Simulation summary

Compound, Symmetry, System, Functional, DOS within ~0.4 eV of E_F [states/eV per atom]
Y₁₀Ga₃Bi₃, P6̄2m, "neutral Y monovacancy (next to 2 Bi, 3 Ga and 10 Y), 32-atom cell", GGA-PBEsol, 0.916